At the ωB97M-V/C-PCM//B3LYP-D4 level, the aqueous cleavage of the Ge-O bond of Ge(GeH3)3-OGeH3 (a cluster model of germanium's native oxide) by water (direct mechanism in pure water, no adduct, 3 extra explicit H2O) (remark: this method missed its lab check) shows a Gibbs free energy barrier at 25 °C (largest rise from the reactants or any preceding minimum) of 107.0 kJ/mol and a per-bond log10 TST rate (rate in s⁻¹) in water alone at T = 25 °C of -5.9.
According to PBE0-D3(BJ)/SMD//B3LYP-D4, the aqueous Si(OH)$_{3}$-OSi(OH)$_{3}$ + OH⁻ reaction (Si–O cleavage, SiO$_{2}$ cluster model) (associative pathway, 4 additional explicit waters, etchant concentration 1 mol/L) (remark: this method missed its lab check) has a Gibbs free energy barrier at 25 °C (largest rise from the reactants or any preceding minimum) of 66.3 kJ/mol and a common logarithm of the transition-state theory (TST) rate per bond per second in 1 molar etchant at 25 °C of 1.2.
At the PBE0-D3(BJ)/SMD//B3LYP-D4 level, aqueous-phase scission of the germanium–silicon bond in GeH(GeH$_{3}$)$_{2}$-SiH$_{3}$ (a molecular model for SiGe) by the F⁻ ion (3 additional explicit waters, etchant concentration 1 mol/L, direct mechanism with no adduct formation, alternative to the lowest-energy path located) (remark: this method missed its lab check; rough, as a constrained structure stands in for a saddle; ωB97M-V's barriers for Ge and SiGe are far above those from measured etch rates) shows a Gibbs free energy barrier at 25 °C (largest rise from the reactants or any preceding minimum) of 186.9 kJ/mol.
At the PBE0-D3(BJ)/SMD//B3LYP-D4 level, the Si(OH)F-Si + HF$_{2}$⁻ reaction in water (Si–Si cleavage, (100)-like edge of the H-capped Si10 cage) (associative pathway, 3 additional explicit waters, etchant concentration 1 mol/L) (remark: this method missed its lab check) shows a Gibbs free energy barrier at 25 °C (largest rise from the reactants or any preceding minimum) of 38.3 kJ/mol and a common logarithm of the transition-state theory (TST) rate per bond per second in 1 molar etchant at 25 °C of 6.1.
According to PBE0-D3(BJ)/SMD//B3LYP-D4, the Ti-N bond-breaking reaction in wet etching of an oxidized titanium nitride surface (modeled as the cluster Ti(OH)$_{3}$-NH$_{2}$) by aqueous HF$_{2}$⁻ (3 extra explicit H2O, [etchant] = 1 M, incoming ligand coordinates to the metal first) (remark: this method missed its lab check; the metal has fewer neighbors than in many solids, so may react far more easily than its film; the metal may hold too few waters; ωB97M-V's barriers on metals are below measured ones) has a Gibbs free energy barrier at 25 °C (largest rise from the reactants or any preceding minimum) of 27.5 kJ/mol and a common logarithm of the transition-state theory (TST) rate per bond per second in 1 molar etchant at 25 °C of 8.0.
According to PBE0-D3(BJ)/SMD//B3LYP-D4, Si–Cl bond cleavage in SiCl(OH)$_{2}$-Cl by OH⁻ in aqueous solution (3 extra explicit H2O, [etchant] = 1 M, direct route, no adduct) (remark: this method missed its lab check) has a Gibbs free energy barrier at 25 °C (largest rise from the reactants or any preceding minimum) of 54.9 kJ/mol and a common logarithm of the transition-state theory (TST) rate per bond per second in 1 molar etchant at 25 °C of 3.2.
At the r2SCAN-D4/SMD//B3LYP-D4 level, Si–Si scission in Si(SiH$_{3}$)(OH)$_{2}$-SiH$_{3}$ (Si cluster model) by HO$_{2}$⁻ in water without O–O scission (associative pathway, 3 additional explicit waters, etchant concentration 1 mol/L) (remark: this method missed its lab check) shows a Gibbs free energy barrier at 25 °C (largest rise from the reactants or any preceding minimum) of 37.5 kJ/mol and a common logarithm of the transition-state theory (TST) rate per bond per second in 1 molar etchant at 25 °C of 6.2.
According to ωB97M-V/SMD//B3LYP-D4, the aqueous cleavage of the Si-O bond of Si(OSiH3)F2-OSiH3 (a cluster model of SiO2) by water (helped by NH4⁺) (associative pathway, 3 additional explicit waters, etchant concentration 1 mol/L) (remark: this method missed its lab check) has a Gibbs free energy barrier at 25 °C (largest rise from the reactants or any preceding minimum) of 55.0 kJ/mol, a common logarithm of the transition-state theory (TST) rate per bond per second in 1 molar etchant at 25 °C of 3.2 and a per-bond log_10(k$_{TST}$/L mol⁻¹ s⁻¹) at 25 °C in the dilute limit of 3.2.
According to ωB97M-V/SMD//B3LYP-D4, aqueous-phase scission of the tantalum–oxygen bond in TaO(OH)$_{2}$-OTaO(OH)$_{2}$ (a molecular model for Ta$_{2}$O$_{5}$) by the F⁻ ion (+3 explicit H₂O, c(etchant) = 1 mol/L, metal first coordinates the entering group, alternative to the most favorable path found) (remark: this method missed its lab check; the metal has fewer neighbors than in many solids, so may react far more easily than its film; the metal may hold too few waters; ωB97M-V's barriers on metals are below measured ones; forms with a further bridge, which can be much lower, were left out) has a Gibbs free energy barrier at 25 °C (largest rise from the reactants or any preceding minimum) of 58.7 kJ/mol.
At the PBE0-D3(BJ)/SMD//B3LYP-D4 level, the aqueous cleavage of the Ge-O bond of Ge(OH)3-OGeH3 (a cluster model of GeO2) by H2O2 (keeping its O-O bond) (3 further explicit waters, etchant at 1 mol/L, associative path) (remark: this method missed its lab check) shows a Gibbs free energy barrier at 25 °C (largest rise from the reactants or any preceding minimum) of 53.5 kJ/mol and a common logarithm of the transition-state theory (TST) rate per bond per second in 1 molar etchant at 25 °C of 3.4.
At the ωB97M-V/C-PCM//B3LYP-D4 level, rupture of the silicon–oxygen bond of the low-k organosilicate model compound Si(CH$_{3}$)$_{3}$-OSiH$_{3}$ by the H$_{2}$F$_{3}$⁻ anion in an aqueous medium (explicit solvation by 3 further H2O, 1 mol dm⁻³ etchant, associative mechanism as an alternative to the lowest route found) (remark: this method missed its lab check) shows a Gibbs free energy barrier at 25 °C (largest rise from the reactants or any preceding minimum) of 93.8 kJ/mol.
At the PBE0-D3(BJ)/SMD//B3LYP-D4 level, Si-C bond breaking by aqueous F⁻ etchant on SiC or SiCO (both represented by the Si(OH)$_{3}$-C(SiH$_{3}$)$_{3}$ cluster) (associative pathway, 3 additional explicit waters, etchant concentration 1 mol/L) (remark: this method missed its lab check) shows a Gibbs free energy barrier at 25 °C (largest rise from the reactants or any preceding minimum) of 78.0 kJ/mol and a common logarithm of the transition-state theory (TST) rate per bond per second in 1 molar etchant at 25 °C of -0.9.
At the LC-ωPBE-D3(BJ)/SMD//B3LYP-D4 level, the aqueous cleavage of the Ta-O bond of TaO(OH)2-OTaO(OH)2 (a cluster model of Ta2O5) by H2SO4 (3 further explicit waters, etchant at 1 mol/L, its parts already together, a path on which the metal first binds the new group) (remark: this method missed its lab check; the metal has fewer neighbors than in many solids, so may react far more easily than its film; the metal may hold too few waters; ωB97M-V's barriers on metals are below measured ones; forms with a further bridge, which can be much lower, were left out) shows a Gibbs free energy barrier at 25 °C (largest rise from the reactants or any preceding minimum) of 58.7 kJ/mol and a log10 of the pseudo-first-order Eyring rate constant per bond in s⁻¹ at 25 °C and 1 mol/L preassociated etchant of 2.5.
According to ωB97M-V/C-PCM//B3LYP-D4, the aqueous cleavage of the Si-O bond of Si(OH)3-OZr(OH)3 (a cluster model of a silicate of Zr) by F⁻ (3 further explicit waters, etchant at 1 mol/L, an alternative to the lowest path found, associative path) (remark: this method missed its lab check; the metal has fewer neighbors than in many solids, so may react far more easily than its film; the metal may hold too few waters; forms with a further bridge, which can be much lower, were left out) has a Gibbs free energy barrier at 25 °C (largest rise from the reactants or any preceding minimum) of 72.0 kJ/mol.
At the ωB97M-V/SMD//B3LYP-D4 level, the aqueous cleavage of the Si-O bond of Si(OH)3-OSiH3 (a cluster model of SiO2) by HCl (3 further explicit waters, etchant at 1 mol/L, its parts already together, associative path) (remark: this method missed its lab check) shows a Gibbs free energy barrier at 25 °C (largest rise from the reactants or any preceding minimum) of 85.3 kJ/mol and a log10 of the pseudo-first-order Eyring rate constant per bond in s⁻¹ at 25 °C and 1 mol/L preassociated etchant of -2.1.
According to r2SCAN-D4/SMD//B3LYP-D4, the aqueous cleavage of the Sb-O bond of Sb(OH)2-OSb(OH)2 (a cluster model of the native oxide of a III-V compound of Sb) by H3PO4 (explicit solvation by 3 further H2O, 1 mol dm⁻³ etchant, associative mechanism as an alternative to the lowest route found) (remark: this method missed its lab check; rough, as a constrained structure stands in for a saddle) has a Gibbs free energy barrier at 25 °C (largest rise from the reactants or any preceding minimum) of 20.1 kJ/mol.